DFT results

Within r2SCAN, S solute atom at the [001] symmetric tilt Σ5 (210) grain boundary in face-centred cubic Cu (substituting on the most open Cu site, one solute atom per 0.86 nm²) (remark: this method missed its lab check) is found to have a solute segregation energy, referenced to a substitutional site in bulk Cu (negative values favour segregation) of -0.43 eV.